DFT results

formula & space group & functional & result \\
\hline
Ta$_{6}$ReTc intermetallic & I4/mmm, no. 139 & r²SCAN & wavelength of the dip in reflectivity 500 nm; R at the reflectance dip 49 % \\
Zn$_{2}$In$_{2}$Sn intermetallic & P4/mbm, no. 127 & r²SCAN & absorption cross section per particle volume (C$_{abs}$/V) for a small sphere immersed in water, 400 to 700 nm 4.1 μm²/μm³; absorption cross section per particle volume (C$_{abs}$/V) for a small sphere immersed in water, 700 to 1350 nm 1.0 μm²/μm³ \\